Simulation summary

Calculations on the Σ3 (112) symmetric tilt grain boundary about the [1$\bar{1}$0] axis in CsCl-type NiAl, with Co substituting for Ni (segregant areal density 1.24 nm^-2) with RPBE (remark: not checked against measurements; the solute's site lies off the boundary plane) yield an energy of segregation from the same kind of site in bulk NiAl to the most stable site (negative if bound) of -0.02 eV.